Computed values

amorphous SiO2 with 4.1 OH per nm², C atom (in a molecule with no bond to the surface; bonded to 3 H and C) of intact adsorbed HNEtMe, coverage 0.69 per nm² / PBEsol ΔSCF on r²SCAN+rVV10 geometries (remark: not checked against measurements; one small patch, and a learned potential made the glass; the surface is metastable, as it has a lower form; at best metastable, as a reacted form is lower) / core-level C 1s binding-energy shift (relative to C bonded to 3 H and C in gaseous HNEtMe) -0.54 eV
clean β-Si₃N₄(0001) surface, C atom (in C5H5Mg; bonded to H and 2 C, and to N of the surface) of reacted MgCp2 (split into C5H5Mg (on N and Si) and C5H5 (on Si)), coverage 0.67 per nm² / HSE06 ΔSCF on r²SCAN+rVV10 geometries (remark: not checked against measurements; the surface is metastable, as it has a lower form; other products may be lower) / ΔBE(C 1s) vs. C bonded to H, 2 C and Mg in MgCp2(g) 1.65 eV